Relaxed structures from a DFT study of these cases, among others:
- a bilayer of GaSe-type Ga2SSe (S-Ga-Ga-Se from the bottom) on H-MoTe2 in AbA BaaB stacking; sites lettered from the bottom, anions in capitals, strained to a common lattice
- a bilayer of GaSe-type Ga2SSe (S-Ga-Ga-Se from the bottom) on H-MoTe2 in AbA CbbC stacking; sites lettered from the bottom, anions in capitals, strained to a common lattice
- a bilayer of GaSe-type Ga2SSe (S-Ga-Ga-Se from the bottom) on H-MoTe2 midway between AbA BaaB and AbA CbbC stacking; sites lettered from the bottom, anions in capitals, strained to a common lattice
- a bilayer of GaSe-type Ga2SSe (S-Ga-Ga-Se from the bottom) on H-MoTe2 in AbA AccA stacking; sites lettered from the bottom, anions in capitals, strained to a common lattice
- a bilayer of GaSe-type Ga2SSe (S-Ga-Ga-Se from the bottom) on H-MoTe2 sliding from AbA BaaB to AbA CbbC stacking; sites lettered from the bottom, anions in capitals, strained to a common lattice
- a bilayer of GaSe-type Ga2SSe (S-Ga-Ga-Se from the bottom) on H-MoTe2 with its upper layer shifted 1/6 of the cell's long diagonal from AbA AccA stacking; sites lettered from the bottom, anions in capitals, strained to a common lattice
- a bilayer of GaSe-type Ga2SSe (S-Ga-Ga-Se from the bottom) on H-MoTe2 with its upper layer shifted 5/12 of the cell's long diagonal from AbA AccA stacking; sites lettered from the bottom, anions in capitals, strained to a common lattice
- a bilayer of GaSe-type Ga2SSe (S-Ga-Ga-Se from the bottom) on H-MoTe2 with its upper layer shifted 7/12 of the cell's long diagonal from AbA AccA stacking; sites lettered from the bottom, anions in capitals, strained to a common lattice

They can include metastable forms, forms that only their symmetry keeps from distorting, and reference structures, such as a clean host or a free molecule. Many lattices were held, and may come from another functional.

A free-standing sheet (2 Ga, 1 Mo, 1 S, 1 Se and 2 Te atoms), relaxed in r2SCAN+rVV10:
7
Lattice="3.1175 -1.7999 0 3.1175 1.7999 0 0 0 26" pbc="T T F"
Te 0 0 6.828
Mo 2.078 0 8.603
Te 0 0 10.379
S 0 0 14.409
Ga 4.157 0 15.476
Ga 4.157 0 17.908
Se 0 0 19.139

A free-standing sheet (2 Ga, 1 Mo, 1 S, 1 Se and 2 Te atoms), relaxed in r2SCAN+rVV10 with the layers' lateral shift held:
7
Lattice="3.1175 -1.7999 0 3.1175 1.7999 0 0 0 26" pbc="T T F"
Te 0.003 0 6.972
Mo 2.079 0 8.748
Te 6.232 0 10.524
S 1.051 0 14.283
Ga 5.204 0 15.349
Ga 5.186 0 17.782
Se 1.029 0 19.013

A free-standing sheet (2 Ga, 1 Mo, 1 S, 1 Se and 2 Te atoms), relaxed in r2SCAN+rVV10:
7
Lattice="3.1175 -1.7999 0 3.1175 1.7999 0 0 0 26" pbc="T T F"
Te 0 0 7.143
Mo 2.078 0 8.918
Te 0 0 10.694
S 2.078 0 14.096
Ga 0 0 15.162
Ga 0 0 17.595
Se 2.078 0 18.826

A free-standing sheet (2 Ga, 1 Mo, 1 S, 1 Se and 2 Te atoms), relaxed in r2SCAN+rVV10 with the layers' lateral shift held:
7
Lattice="3.1175 -1.7999 0 3.1175 1.7999 0 0 0 26" pbc="T T F"
Te 6.233 0 7.119
Mo 2.079 0 8.894
Te 0.002 0 10.67
S 2.592 0 14.129
Ga 0.515 0 15.196
Ga 0.525 0 17.629
Se 2.603 0 18.86

A free-standing sheet (2 Ga, 1 Mo, 1 S, 1 Se and 2 Te atoms), relaxed in r2SCAN+rVV10 with the layers' lateral shift held:
7
Lattice="3.1175 -1.7999 0 3.1175 1.7999 0 0 0 26" pbc="T T F"
Te 0 0 7.086
Mo 2.079 0 8.862
Te 0 0 10.637
S 3.116 0 14.159
Ga 1.036 0 15.225
Ga 1.041 0 17.658
Se 3.12 0 18.889

A free-standing sheet (2 Ga, 1 Mo, 1 S, 1 Se and 2 Te atoms), relaxed in r2SCAN+rVV10 with the layers' lateral shift held:
7
Lattice="3.1175 -1.7999 0 3.1175 1.7999 0 0 0 26" pbc="T T F"
Te 0.001 0 7.104
Mo 2.079 0 8.88
Te 6.234 0 10.655
S 3.64 0 14.14
Ga 1.559 0 15.207
Ga 1.557 0 17.639
Se 3.635 0 18.871

A free-standing sheet (2 Ga, 1 Mo, 1 S, 1 Se and 2 Te atoms), relaxed in r2SCAN+rVV10:
7
Lattice="3.1175 -1.7999 0 3.1175 1.7999 0 0 0 26" pbc="T T F"
Te 0 0 7.13
Mo 2.078 0 8.905
Te 0 0 10.68
S 4.157 0 14.106
Ga 2.078 0 15.172
Ga 2.078 0 17.605
Se 4.157 0 18.836

A free-standing sheet (2 Ga, 1 Mo, 1 S, 1 Se and 2 Te atoms), relaxed in r2SCAN+rVV10 with the layers' lateral shift held:
7
Lattice="3.1175 -1.7999 0 3.1175 1.7999 0 0 0 26" pbc="T T F"
Te 6.232 0 6.964
Mo 2.078 0 8.739
Te 0.004 0 10.516
S 5.186 0 14.289
Ga 3.112 0 15.356
Ga 3.125 0 17.788
Se 5.204 0 19.019

A free-standing sheet (2 Ga, 1 Mo, 1 S, 1 Se and 2 Te atoms), relaxed in rev-vdW-DF2:
7
Lattice="3.12 -1.8013 0 3.12 1.8013 0 0 0 26" pbc="T T F"
Te 0 0 6.834
Mo 2.08 0 8.62
Te 0 0 10.409
S 0 0 14.341
Ga 4.16 0 15.437
Ga 4.16 0 17.884
Se 0 0 19.147

A free-standing sheet (2 Ga, 1 Mo, 1 S, 1 Se and 2 Te atoms), relaxed in rev-vdW-DF2 with the layers' lateral shift held:
7
Lattice="3.12 -1.8013 0 3.12 1.8013 0 0 0 26" pbc="T T F"
Te 0.003 0 6.976
Mo 2.08 0 8.763
Te 6.237 0 10.551
S 1.054 0 14.216
Ga 5.211 0 15.312
Ga 5.188 0 17.76
Se 1.027 0 19.023

A free-standing sheet (2 Ga, 1 Mo, 1 S, 1 Se and 2 Te atoms), relaxed in rev-vdW-DF2:
7
Lattice="3.12 -1.8013 0 3.12 1.8013 0 0 0 26" pbc="T T F"
Te 0 0 7.144
Mo 2.08 0 8.931
Te 0 0 10.719
S 2.08 0 14.029
Ga 0 0 15.126
Ga 0 0 17.575
Se 2.08 0 18.838

A free-standing sheet (2 Ga, 1 Mo, 1 S, 1 Se and 2 Te atoms), relaxed in rev-vdW-DF2 with the layers' lateral shift held:
7
Lattice="3.12 -1.8013 0 3.12 1.8013 0 0 0 26" pbc="T T F"
Te 6.238 0 7.118
Mo 2.08 0 8.905
Te 0.001 0 10.693
S 2.593 0 14.065
Ga 0.513 0 15.161
Ga 0.527 0 17.61
Se 2.607 0 18.873

A free-standing sheet (2 Ga, 1 Mo, 1 S, 1 Se and 2 Te atoms), relaxed in rev-vdW-DF2 with the layers' lateral shift held:
7
Lattice="3.12 -1.8013 0 3.12 1.8013 0 0 0 26" pbc="T T F"
Te 0 0 7.095
Mo 2.081 0 8.882
Te 0 0 10.67
S 3.117 0 14.087
Ga 1.036 0 15.184
Ga 1.043 0 17.632
Se 3.124 0 18.896

A free-standing sheet (2 Ga, 1 Mo, 1 S, 1 Se and 2 Te atoms), relaxed in rev-vdW-DF2 with the layers' lateral shift held:
7
Lattice="3.12 -1.8013 0 3.12 1.8013 0 0 0 26" pbc="T T F"
Te 0.001 0 7.115
Mo 2.08 0 8.902
Te 6.238 0 10.689
S 3.644 0 14.068
Ga 1.561 0 15.163
Ga 1.558 0 17.612
Se 3.637 0 18.875

A free-standing sheet (2 Ga, 1 Mo, 1 S, 1 Se and 2 Te atoms), relaxed in rev-vdW-DF2:
7
Lattice="3.12 -1.8013 0 3.12 1.8013 0 0 0 26" pbc="T T F"
Te 0 0 7.148
Mo 2.08 0 8.935
Te 0 0 10.721
S 4.16 0 14.028
Ga 2.08 0 15.123
Ga 2.08 0 17.572
Se 4.16 0 18.836

A free-standing sheet (2 Ga, 1 Mo, 1 S, 1 Se and 2 Te atoms), relaxed in rev-vdW-DF2 with the layers' lateral shift held:
7
Lattice="3.12 -1.8013 0 3.12 1.8013 0 0 0 26" pbc="T T F"
Te 6.237 0 6.97
Mo 2.08 0 8.756
Te 0.003 0 10.544
S 5.188 0 14.221
Ga 3.112 0 15.317
Ga 3.13 0 17.765
Se 5.21 0 19.028

A free-standing sheet (2 Ga, 1 Mo, 1 S, 1 Se and 2 Te atoms), relaxed in optB86b-vdW:
7
Lattice="3.1146 -1.7982 0 3.1146 1.7982 0 0 0 26" pbc="T T F"
Te 0 0 6.835
Mo 2.076 0 8.622
Te 0 0 10.412
S 0 0 14.341
Ga 4.153 0 15.438
Ga 4.153 0 17.882
Se 0 0 19.147

A free-standing sheet (2 Ga, 1 Mo, 1 S, 1 Se and 2 Te atoms), relaxed in optB86b-vdW with the layers' lateral shift held:
7
Lattice="3.1146 -1.7982 0 3.1146 1.7982 0 0 0 26" pbc="T T F"
Te 0.003 0 6.975
Mo 2.077 0 8.763
Te 6.226 0 10.552
S 1.053 0 14.218
Ga 5.202 0 15.315
Ga 5.179 0 17.759
Se 1.025 0 19.024

A free-standing sheet (2 Ga, 1 Mo, 1 S, 1 Se and 2 Te atoms), relaxed in optB86b-vdW:
7
Lattice="3.1146 -1.7982 0 3.1146 1.7982 0 0 0 26" pbc="T T F"
Te 0 0 7.141
Mo 2.076 0 8.929
Te 0 0 10.718
S 2.076 0 14.033
Ga 0 0 15.131
Ga 0 0 17.576
Se 2.076 0 18.841

A free-standing sheet (2 Ga, 1 Mo, 1 S, 1 Se and 2 Te atoms), relaxed in optB86b-vdW with the layers' lateral shift held:
7
Lattice="3.1146 -1.7982 0 3.1146 1.7982 0 0 0 26" pbc="T T F"
Te 6.228 0 7.117
Mo 2.077 0 8.904
Te 0.001 0 10.694
S 2.588 0 14.067
Ga 0.512 0 15.165
Ga 0.526 0 17.61
Se 2.603 0 18.875

A free-standing sheet (2 Ga, 1 Mo, 1 S, 1 Se and 2 Te atoms), relaxed in optB86b-vdW with the layers' lateral shift held:
7
Lattice="3.1146 -1.7982 0 3.1146 1.7982 0 0 0 26" pbc="T T F"
Te 0 0 7.091
Mo 2.077 0 8.879
Te 0 0 10.668
S 3.112 0 14.091
Ga 1.034 0 15.189
Ga 1.042 0 17.634
Se 3.118 0 18.899

A free-standing sheet (2 Ga, 1 Mo, 1 S, 1 Se and 2 Te atoms), relaxed in optB86b-vdW with the layers' lateral shift held:
7
Lattice="3.1146 -1.7982 0 3.1146 1.7982 0 0 0 26" pbc="T T F"
Te 0.001 0 7.111
Mo 2.077 0 8.9
Te 6.228 0 10.688
S 3.638 0 14.072
Ga 1.558 0 15.169
Ga 1.555 0 17.613
Se 3.631 0 18.879

A free-standing sheet (2 Ga, 1 Mo, 1 S, 1 Se and 2 Te atoms), relaxed in optB86b-vdW:
7
Lattice="3.1146 -1.7982 0 3.1146 1.7982 0 0 0 26" pbc="T T F"
Te 0 0 7.138
Mo 2.076 0 8.927
Te 0 0 10.715
S 4.153 0 14.036
Ga 2.076 0 15.133
Ga 2.076 0 17.578
Se 4.153 0 18.843

A free-standing sheet (2 Ga, 1 Mo, 1 S, 1 Se and 2 Te atoms), relaxed in optB86b-vdW with the layers' lateral shift held:
7
Lattice="3.1146 -1.7982 0 3.1146 1.7982 0 0 0 26" pbc="T T F"
Te 6.226 0 6.968
Mo 2.076 0 8.756
Te 0.003 0 10.545
S 5.179 0 14.223
Ga 3.106 0 15.32
Ga 3.125 0 17.764
Se 5.202 0 19.029

A free-standing sheet (2 Ga, 1 Mo, 1 S, 1 Se and 2 Te atoms), relaxed in LDA:
7
Lattice="3.0649 -1.7695 0 3.0649 1.7695 0 0 0 26" pbc="T T F"
Te 0 0 6.891
Mo 2.043 0 8.662
Te 0 0 10.436
S 0 0 14.361
Ga 4.087 0 15.443
Ga 4.087 0 17.846
Se 0 0 19.092

A free-standing sheet (2 Ga, 1 Mo, 1 S, 1 Se and 2 Te atoms), relaxed in LDA with the layers' lateral shift held:
7
Lattice="3.0649 -1.7695 0 3.0649 1.7695 0 0 0 26" pbc="T T F"
Te 0.003 0 7.048
Mo 2.043 0 8.82
Te 6.127 0 10.594
S 1.032 0 14.224
Ga 5.116 0 15.307
Ga 5.1 0 17.711
Se 1.013 0 18.957

A free-standing sheet (2 Ga, 1 Mo, 1 S, 1 Se and 2 Te atoms), relaxed in LDA:
7
Lattice="3.0649 -1.7695 0 3.0649 1.7695 0 0 0 26" pbc="T T F"
Te 0 0 7.261
Mo 2.043 0 9.033
Te 0 0 10.807
S 2.043 0 14.005
Ga 0 0 15.09
Ga 0 0 17.495
Se 2.043 0 18.741

A free-standing sheet (2 Ga, 1 Mo, 1 S, 1 Se and 2 Te atoms), relaxed in LDA with the layers' lateral shift held:
7
Lattice="3.0649 -1.7695 0 3.0649 1.7695 0 0 0 26" pbc="T T F"
Te 6.128 0 7.231
Mo 2.044 0 9.002
Te 0.002 0 10.777
S 2.546 0 14.044
Ga 0.503 0 15.128
Ga 0.518 0 17.533
Se 2.562 0 18.779

A free-standing sheet (2 Ga, 1 Mo, 1 S, 1 Se and 2 Te atoms), relaxed in LDA with the layers' lateral shift held:
7
Lattice="3.0649 -1.7695 0 3.0649 1.7695 0 0 0 26" pbc="T T F"
Te 6.129 0 7.188
Mo 2.044 0 8.961
Te 0 0 10.734
S 3.061 0 14.081
Ga 1.017 0 15.165
Ga 1.026 0 17.569
Se 3.069 0 18.815

A free-standing sheet (2 Ga, 1 Mo, 1 S, 1 Se and 2 Te atoms), relaxed in LDA with the layers' lateral shift held:
7
Lattice="3.0649 -1.7695 0 3.0649 1.7695 0 0 0 26" pbc="T T F"
Te 0.001 0 7.213
Mo 2.044 0 8.985
Te 6.129 0 10.758
S 3.578 0 14.058
Ga 1.532 0 15.141
Ga 1.531 0 17.546
Se 3.574 0 18.792

A free-standing sheet (2 Ga, 1 Mo, 1 S, 1 Se and 2 Te atoms), relaxed in LDA:
7
Lattice="3.0649 -1.7695 0 3.0649 1.7695 0 0 0 26" pbc="T T F"
Te 0 0 7.255
Mo 2.043 0 9.028
Te 0 0 10.8
S 4.087 0 14.011
Ga 2.043 0 15.094
Ga 2.043 0 17.499
Se 4.087 0 18.745

A free-standing sheet (2 Ga, 1 Mo, 1 S, 1 Se and 2 Te atoms), relaxed in LDA with the layers' lateral shift held:
7
Lattice="3.0649 -1.7695 0 3.0649 1.7695 0 0 0 26" pbc="T T F"
Te 6.128 0 7.032
Mo 2.043 0 8.804
Te 0.002 0 10.577
S 5.101 0 14.237
Ga 3.061 0 15.319
Ga 3.07 0 17.723
Se 5.114 0 18.969

A free-standing sheet (2 Ga, 1 Mo, 1 S, 1 Se and 2 Te atoms), relaxed in r2SCAN+rVV10 with the layers' lateral shift held:
7
Lattice="3.1175 -1.7999 0 3.1175 1.7999 0 0 0 26" pbc="T T F"
Te 3.117 1.796 7.041
Mo 2.079 0 8.816
Te 3.118 -1.796 10.592
S 3.115 0.436 14.214
Ga 1.036 0.439 15.281
Ga 1.042 0.462 17.713
Se 3.12 0.463 18.944
